Calculated properties

(001) tetragonal Cu2BeSnS4 surface (space group I-42m, tetragonal)
functional: r2SCAN meta-GGA
surface energy: 0.52 J/m²

tetragonal Cu3Au2 (space group P4/m, tetragonal)
functional: r2SCAN meta-GGA
density: 13.90 g/cm³
energy above competing phases: 8 meV/atom
cohesive energy: 3.75 eV/atom
states at Fermi level: 0.27 per eV per atom